Simulation summary

Al in Fm$\bar{3}$m, No. 225, Ar randomly substituted for Al, defect-to-lattice-site ratio 5.8:100 | DFT-PBEsol (remark: the lattice partly rebuilt itself on relaxing; a cell changed shape, which a film might not allow) | typical Ar–Ar nearest-neighbor distance: 3.05 Å | typical separation of Ar from its nearest Al neighbour: 3.14 Å | typical Al–Al nearest-neighbor distance: 2.73 Å